At the ωB97M-V/C-PCM//B3LYP-D4 level, Sc–O bond cleavage in Sc(OH)F(H2O)-OSc(OH)2(H2O) (a cluster model of Sc2O3) by H3PO4 in aqueous solution (3 additional explicit water molecules, 1 M etchant, pathway in which the metal first binds the incoming group) (remark: this method missed its lab check; the change with temperature is unreliable; rough, as its top isn't a saddle; the metal has fewer neighbors than in many solids, so may react far more easily than its film; the metal may hold too few waters; ωB97M-V's barriers on metals are below measured ones; forms with a further bridge, which can be much lower, were left out) shows a log10 k (Eyring, per bond, k in s⁻¹, 80 °C, 1 M etchant) of 5.9 and a log10 k (Eyring, per bond, k in s⁻¹, 160 °C, 1 M etchant) of 7.3.
According to DLPNO-CCSD(T)/CBS//B3LYP-D4 plus ωB97M-V/SMD solvation, the aqueous cleavage of the Si-Si bond of SiH3-SiH3 (a cluster model of silicon) by HO2⁻ (keeping its O-O bond) (associative pathway, 3 additional explicit waters, etchant concentration 1 mol/L) (remark: this method missed its lab check; the change with temperature is unreliable) has a log10 k (Eyring, per bond, k in s⁻¹, 80 °C, 1 M etchant) of 1.5.
According to r2SCAN-D4/SMD//B3LYP-D4, HF2⁻-induced Si–O bond scission in Si(CH3)2(OH)–OSiH3 (low-k OSG cluster model) in aqueous solution (associative pathway, 3 additional explicit waters, etchant concentration 1 mol/L) (remark: this method missed its lab check; the change with temperature is unreliable) has a log10 k (Eyring, per bond, k in s⁻¹, 80 °C, 1 M etchant) of 1.4.
According to r2SCAN-D4/SMD//B3LYP-D4, Ge-Si cleavage by aqueous HF/CH3COOH in a Ge(SiH3)(OH)2-SiH3 cluster representing SiGe (associative reaction path, 1 M etchant as a preformed complex, 3 added explicit waters) (remark: this method missed its lab check; the change with temperature is unreliable; ωB97M-V's barriers for Ge and SiGe are far above those from measured etch rates) has a lg(k/s⁻¹) per bond from Eyring theory at 80 °C and c(preassociated etchant) = 1 mol/L of -8.2.
At the ωB97M-V/C-PCM//B3LYP-D4 level, the Si–N bond-breaking reaction of Si(NH2)3-NH2 (a cluster representing silicon nitride) with HF and HCl in water (associative reaction path, 1 M etchant as a preformed complex, 3 added explicit waters) (remark: this method missed its lab check; the change with temperature is unreliable; ωB97M-V's Si-N barriers are far below those from measured etch rates) shows a lg(k/s⁻¹) per bond from Eyring theory at 80 °C and c(preassociated etchant) = 1 mol/L of 7.3.
At the ωB97M-V/C-PCM//B3LYP-D4 level, the aqueous cleavage of the Si-N bond of Si(NH2)2(OH)-NHSiH3 (a cluster model of silicon nitride) by H2O2 (keeping its O-O bond) (associative pathway, 3 additional explicit waters, etchant concentration 1 mol/L) (remark: this method missed its lab check; the change with temperature is unreliable; ωB97M-V's Si-N barriers are far below those from measured etch rates) shows a log10 k (Eyring, per bond, k in s⁻¹, 80 °C, 1 M etchant) of 2.0.
At the PBE0-D3(BJ)/SMD//B3LYP-D4 level, aqueous-phase scission of the germanium–oxygen bond in Ge(OH)F2-OGe(OH)3 (a molecular model for GeO2) by H2O2 (whose oxygen–oxygen bond stays intact) (associative pathway, 3 additional explicit waters, etchant concentration 1 mol/L) (remark: this method missed its lab check; the change with temperature is unreliable) shows a log10 k (Eyring, per bond, k in s⁻¹, 80 °C, 1 M etchant) of 6.2.
At the PBE0-D3(BJ)/SMD//B3LYP-D4 level, the aqueous cleavage of the Si-O bond of Si(OH)3-OHf(OH)3 (a cluster model of a silicate of Hf) by HF with H3O⁺ (3 further explicit waters, etchant at 1 mol/L, its parts already together, associative path) (remark: this method missed its lab check; the change with temperature is unreliable; the metal has fewer neighbors than in many solids, so may react far more easily than its film; the metal may hold too few waters; forms with a further bridge, which can be much lower, were left out) shows a lg(k/s⁻¹) per bond from Eyring theory at 80 °C and c(preassociated etchant) = 1 mol/L of 3.5.
According to r2SCAN-D4/SMD//B3LYP-D4, the breaking of the Hf-O bond in a cluster model of HfO2, Hf(OH)3-OHf(OH)3, on reaction with HF2⁻ in the aqueous phase (no further explicit waters, etchant at 1 mol/L, a path on which the metal first binds the new group) (remark: this method missed its lab check; the change with temperature is unreliable; the metal has fewer neighbors than in many solids, so may react far more easily than its film; the metal may hold too few waters; with so few waters the separated reactants lie too high, so the etchant seems too reactive; ωB97M-V's barriers on metals are below measured ones; forms with a further bridge, which can be much lower, were left out) has a log10 k (Eyring, per bond, k in s⁻¹, 80 °C, 1 M etchant) of 4.3.
According to PBE0-D3(BJ)/SMD//B3LYP-D4, the aqueous cleavage of the Si-O bond of Si(OSiH3)3-OH (a cluster model of SiO2) by F⁻ with NH4⁺ (3 further explicit waters, etchant at 1 mol/L, its parts already together, associative path) (remark: this method missed its lab check; the change with temperature is unreliable) has a lg(k/s⁻¹) per bond from Eyring theory at 80 °C and c(preassociated etchant) = 1 mol/L of 0.5.
According to PBE0-D3(BJ)/SMD//B3LYP-D4, the silicon nitride wet-etch step in which water, aided by H2SO4, cleaves the Si-N bond of the model cluster Si(NH2)2(OH)-NHSiH3 in aqueous solution (associative reaction path, 1 M etchant as a preformed complex, 3 added explicit waters) (remark: this method missed its lab check; the change with temperature is unreliable; probably overstates the barrier, as another protonated group would leave first; ωB97M-V's Si-N barriers are far below those from measured etch rates) has a lg(k/s⁻¹) per bond from Eyring theory at 80 °C and c(preassociated etchant) = 1 mol/L of 6.6 and a lg(k/s⁻¹) per bond from Eyring theory at 160 °C and c(preassociated etchant) = 1 mol/L of 7.9.
According to r2SCAN-D4/SMD//B3LYP-D4, the H3PO4-assisted Si-N hydrolysis step in aqueous etching of SiCN (modeled by the Si(CH3)2(NH2)-NHSiH3 cluster) (associative pathway, 3 additional explicit waters, etchant concentration 1 mol/L) (remark: this method missed its lab check; the change with temperature is unreliable; ωB97M-V's Si-N barriers are far below those from measured etch rates) has a log10 k (Eyring, per bond, k in s⁻¹, 80 °C, 1 M etchant) of 6.7 and a log10 k (Eyring, per bond, k in s⁻¹, 160 °C, 1 M etchant) of 7.5.
According to r2SCAN-D4/SMD//B3LYP-D4, the Si-O hydrolysis step in acidic wet etching of SiO2 (modeled by the Si(OSiH3)(OH)F-OSiH3 cluster) with aqueous H3O⁺ (associative pathway, 3 additional explicit waters, etchant concentration 1 mol/L) (remark: this method missed its lab check; the change with temperature is unreliable; probably too high, as the hydronium must stay beside the bond) has a log10 k (Eyring, per bond, k in s⁻¹, 80 °C, 1 M etchant) of -0.4 and a log10 k (Eyring, per bond, k in s⁻¹, 160 °C, 1 M etchant) of 0.1.
According to LC-ωPBE-D3(BJ)/SMD//B3LYP-D4, F⁻ attack on a Ge(SiH3)(OH)2-SiH3 cluster representing SiGe with Ge–Si bond rupture in aqueous medium (associative pathway, 2 additional explicit waters, etchant concentration 1 mol/L) (remark: this method missed its lab check; the change with temperature is unreliable; ωB97M-V's barriers for Ge and SiGe are far above those from measured etch rates) has a log10 k (Eyring, per bond, k in s⁻¹, 80 °C, 1 M etchant) of -7.2.
At the LC-ωPBE-D3(BJ)/SMD//B3LYP-D4 level, the aqueous cleavage of the Ge-Ge bond of GeH2(GeH3)-GeH3 (a cluster model of germanium) by water (helped by ethylenediamine) (3 further explicit waters, etchant at 1 mol/L, direct path with no adduct) (remark: this method missed its lab check; the change with temperature is unreliable; ωB97M-V's barriers for Ge and SiGe are far above those from measured etch rates) shows a log10 k (Eyring, per bond, k in s⁻¹, 80 °C, 1 M etchant) of -7.8.
According to r2SCAN-D4/SMD//B3LYP-D4, the aqueous cleavage of the Si-H bond of Si-H at a corner of a ten-atom cage cut from silicon and capped with H, as on a (111) face (a cluster model of silicon) by HF2⁻ (associative pathway, 3 additional explicit waters, etchant concentration 1 mol/L) (remark: this method missed its lab check; the change with temperature is unreliable) has a log10 k (Eyring, per bond, k in s⁻¹, 80 °C, 1 M etchant) of -4.5.
At the ωB97M-V/C-PCM//B3LYP-D4 level, F⁻-induced rupture of the Si–Si bond in the model SiGe cluster SiH(GeH3)2-SiH3 in water (associative pathway, 3 additional explicit waters, etchant concentration 1 mol/L) (remark: this method missed its lab check; the change with temperature is unreliable) shows a log10 k (Eyring, per bond, k in s⁻¹, 80 °C, 1 M etchant) of -4.2.
According to PBE0-D3(BJ)/SMD//B3LYP-D4, the aqueous cleavage of the Ge-N bond of Ge(OH)3-NH2 (a cluster model of the oxidised surface of a nitride of Ge) by HCl (3 further explicit waters, etchant at 1 mol/L, its parts already together, associative path) (remark: this method missed its lab check; the change with temperature is unreliable) has a lg(k/s⁻¹) per bond from Eyring theory at 80 °C and c(preassociated etchant) = 1 mol/L of 7.6.
According to DLPNO-CCSD(T)/CBS//B3LYP-D4 plus ωB97M-V/SMD solvation, Si–Ge bond cleavage in SiH2(OH)-GeH3 (a cluster model of SiGe) by HF in aqueous solution (associative pathway, 3 additional explicit waters, etchant concentration 1 mol/L) (remark: this method missed its lab check; the change with temperature is unreliable; ωB97M-V's barriers for Ge and SiGe are far above those from measured etch rates) has a log10 k (Eyring, per bond, k in s⁻¹, 80 °C, 1 M etchant) of 1.1.
At the PBE0-D3(BJ)/SMD//B3LYP-D4 level, the aqueous cleavage of the Hf-N bond of Hf(NH2)3-NHHf(NH2)3 (a cluster model of a nitrogen-rich nitride of Hf) by H3PO4 (3 additional explicit water molecules, 1 M etchant, pathway in which the metal first binds the incoming group) (remark: this method missed its lab check; the change with temperature is unreliable; another path, with a much lower barrier, may be taken instead; the metal has fewer neighbors than in many solids, so may react far more easily than its film; the metal may hold too few waters; ωB97M-V's barriers on metals are below measured ones; forms with a further bridge, which can be much lower, were left out) shows a log10 k (Eyring, per bond, k in s⁻¹, 80 °C, 1 M etchant) of 2.0 and a log10 k (Eyring, per bond, k in s⁻¹, 160 °C, 1 M etchant) of 4.1.
At the ωB97M-V/C-PCM//B3LYP-D4 level, the aqueous cleavage of the Si-Si bond of Si(OH)-Si at a corner of a ten-atom cage cut from silicon and capped with H, as on a (111) face (a cluster model of silicon) by F⁻ (3 further explicit waters, etchant at 1 mol/L, associative path) (remark: this method missed its lab check; the change with temperature is unreliable) shows a log10 k (Eyring, per bond, k in s⁻¹, 80 °C, 1 M etchant) of 2.7.
At the DLPNO-CCSD(T)/CBS//B3LYP-D4 plus ωB97M-V/SMD solvation level, Si–N bond cleavage by F⁻ in the silicon nitride cluster model Si(OH)3-NH2 in aqueous solution (associative pathway, 4 additional explicit waters, etchant concentration 1 mol/L) (remark: this method missed its lab check; the change with temperature is unreliable; ωB97M-V's Si-N barriers are far below those from measured etch rates) shows a log10 k (Eyring, per bond, k in s⁻¹, 80 °C, 1 M etchant) of 4.7.
According to PBE0-D3(BJ)/SMD//B3LYP-D4, the attack of two HF molecules in water that cleaves the Ti–O bond of Ti(OH)3-OTi(OH)3 (a molecular model of TiO2) (extra explicit H2O: 3, etchant: 1 mol/L, preassociated, pathway: metal binds incoming ligand first) (remark: this method missed its lab check; the change with temperature is unreliable; the metal has fewer neighbors than in many solids, so may react far more easily than its film; the metal may hold too few waters; ωB97M-V's barriers on metals are below measured ones; forms with a further bridge, which can be much lower, were left out) has a lg(k/s⁻¹) per bond from Eyring theory at 80 °C and c(preassociated etchant) = 1 mol/L of 6.7.
According to LC-ωPBE-D3(BJ)/SMD//B3LYP-D4, the aqueous cleavage of the Si-F bond of Si(OH)3-F by HO2⁻ (keeping its O-O bond) (associative pathway, 3 additional explicit waters, etchant concentration 1 mol/L) (remark: this method missed its lab check; the change with temperature is unreliable) has a log10 k (Eyring, per bond, k in s⁻¹, 80 °C, 1 M etchant) of 7.7.
According to LC-ωPBE-D3(BJ)/SMD//B3LYP-D4, the hydrolysis of the Si–H bond of the silicon cluster model Si(SiH3)(OH)2-H in water (microsolvated by 3 additional waters, in pure water, associative channel) (remark: this method missed its lab check; the change with temperature is unreliable) has a base-10 logarithm of the per-bond Eyring rate (s⁻¹) in neat water at 80 °C of -3.0 and a base-10 logarithm of the per-bond Eyring rate (s⁻¹) in neat water at 160 °C of -1.7.
At the PBE0-D3(BJ)/SMD//B3LYP-D4 level, the breaking of the Si-N bond by HF2⁻(aq) in SiN_x modeled as the cluster Si(NHSiH3)2(OH)-NHSiH3 (associative pathway, 3 additional explicit waters, etchant concentration 1 mol/L) (remark: this method missed its lab check; the change with temperature is unreliable; ωB97M-V's Si-N barriers are far below those from measured etch rates) shows a log10 k (Eyring, per bond, k in s⁻¹, 80 °C, 1 M etchant) of 2.4.
According to PBE0-D3(BJ)/SMD//B3LYP-D4, F⁻ attack on a SiH(GeH3)2-GeH3 cluster representing SiGe with Si–Ge bond rupture in aqueous medium (associative pathway, 3 additional explicit waters, etchant concentration 1 mol/L) (remark: this method missed its lab check; the change with temperature is unreliable; ωB97M-V's barriers for Ge and SiGe are far above those from measured etch rates) has a log10 k (Eyring, per bond, k in s⁻¹, 80 °C, 1 M etchant) of -4.0.
At the ωB97M-V/C-PCM//B3LYP-D4 level, the oxidation of the Ge–Si bond in the SiGe cluster model Ge(SiH3)(OH)2-SiH3 by H2O2 in aqueous solution (multistep oxidation in 1 M etchant with 2 extra explicit solvent waters) (remark: this method missed its lab check; the change with temperature is unreliable; ωB97M-V's barriers for Ge and SiGe are far above those from measured etch rates) shows a log10 k (Eyring, per bond, k in s⁻¹, 80 °C, 1 M etchant) of -1.5.
According to r2SCAN-D4/SMD//B3LYP-D4, In–As bond cleavage in InCl2(H2O)-AsH2 (a cluster model of InAs) by HBr in aqueous solution (extra explicit H2O: 3, etchant: 1 mol/L, preassociated, pathway: metal binds incoming ligand first) (remark: this method missed its lab check; the change with temperature is unreliable; the metal has fewer neighbors than in many solids, so may react far more easily than its film; the metal may hold too few waters; ωB97M-V's barriers on metals are below measured ones) has a lg(k/s⁻¹) per bond from Eyring theory at 80 °C and c(preassociated etchant) = 1 mol/L of 6.1.
At the LC-ωPBE-D3(BJ)/SMD//B3LYP-D4 level, Si-N bond scission by aqueous HF in Si(NHSiH3)(OH)2-NHSiH3 (a model cluster for Si3N4) (associative pathway, 3 additional explicit waters, etchant concentration 1 mol/L) (remark: this method missed its lab check; the change with temperature is unreliable; another path, with a much lower barrier, may be taken instead; ωB97M-V's Si-N barriers are far below those from measured etch rates) shows a log10 k (Eyring, per bond, k in s⁻¹, 80 °C, 1 M etchant) of 3.4.
According to LC-ωPBE-D3(BJ)/SMD//B3LYP-D4, splitting of Si(OH)3–CH3 (a cluster mimicking low-k organosilica) at the Si–C bond by F⁻ in water (associative pathway, 3 additional explicit waters, etchant concentration 1 mol/L) (remark: this method missed its lab check; the change with temperature is unreliable) has a log10 k (Eyring, per bond, k in s⁻¹, 80 °C, 1 M etchant) of -14.4.
According to ωB97M-V/C-PCM//B3LYP-D4, the reaction in which H2O2 oxidizes the Si-Si bond of the silicon model cluster SiH2(OH)-SiH(SiH3)2 in water (multistep oxidation in 1 M etchant with 3 extra explicit solvent waters) (remark: this method missed its lab check; the change with temperature is unreliable) has a log10 k (Eyring, per bond, k in s⁻¹, 80 °C, 1 M etchant) of -2.2.